formula  symmetry  case  theory  result
D022 Pt<sub>3</sub>V  No. 139  iridium substituting for vanadium, x_Ir = 20%  LDA  density of states within about 0.4 eV of the Fermi level 0.956 states/eV per atom; spin polarisation near the Fermi level 2.81 %; net spin moment of the cell 0.347 μB; largest spin moment on one atom 0.106 μB
ZnCd<sub>4</sub>Se<sub>2</sub>S<sub>2</sub>Te  No. 5  -  GGA-PBEsol  electron effective mass 0.07 m_e
Sn<sub>4</sub>Sr  No. 63  -  HSE06  density of states within about 0.2 eV of the Fermi level 0.436 states/eV per atom
Y<sub>2</sub>Ba<sub>2</sub>Ge<sub>2</sub>O  No. 139  (100)-oriented surface, 7.0 Å thick layer  r²SCAN  work function 2.92 eV
Mg2ZnCdS4  Cm  -  DD-r2SCANH  computed band gap 4.10 eV
Ca2Ir4ZnGe3  P-4m2  -  r²SCAN  density of states within about 0.4 eV of the Fermi level 0.352 states/eV per atom
kesterite ZnCu<sub>2</sub>GeS<sub>4</sub>  No. 82  scandium substituting for zinc, 1-in-5 replacement  GGA-PBEsol  substitution energy -1.30 eV
Cu<sub>3</sub>Pt<sub>3</sub>Co  No. 160  -  MACE-MPA-0 (machine-learned potential)  elastic constant C44 40.25 GPa; Poisson's ratio (Hill average) 0.350; longitudinal speed of sound in a polycrystal 4.295 km/s; transverse speed of sound in a polycrystal 2.065 km/s; elastic Debye temperature 288.6 K
CoPTe  No. 14  (010)-oriented surface, 8.7 Å thick layer  r²SCAN  surface energy 1.05 J/m2
Co<sub>3</sub>Fe<sub>2</sub>Ge  No. 164  (10-10)-oriented surface, 13.8 Å thick layer  LDA  magnetic moment 1.53 μB/atom
SnPb<sub>6</sub>S<sub>7</sub>  No. 71  arsenic substituting for sulfur (site 4 of 4), 1-in-14 replacement  HSE06  computed gap between filled and empty levels 0.000 eV
AuCs<sub>2</sub>Br<sub>7</sub>  No. 139  neutral bromine vacancy defect (next to 1 Br), supercell of 30 atoms  LDA  net spin moment of the cell 1 μB; largest spin moment on one atom 0.329 μB
ZrCoPt2  -  (100) film, about 8 Å thick ({110} on the underlying tetragonal axes), with Ir for the outermost Co  HSE06  computed band gap 0.00 eV
Zr<sub>3</sub>C<sub>2</sub>S  No. 194  neutral zirconium vacancy defect (3-fold site), supercell of 48 atoms  AM05  density of states within about 0.4 eV of the Fermi level 0.212 states/eV per atom
Ga<sub>4</sub>Pd<sub>3</sub>PtBa<sub>2</sub>  No. 21  -  GGA-PBEsol  lattice constant a 6.296 Å; lattice constant b 6.302 Å; lattice constant c 10.36 Å
NiMo<sub>3</sub>B<sub>3</sub>  No. 63  carbon substituting for boron (next to 2 B), 1-in-18 replacement  r²SCAN  density of states within about 0.4 eV of the Fermi level 0.371 states/eV per atom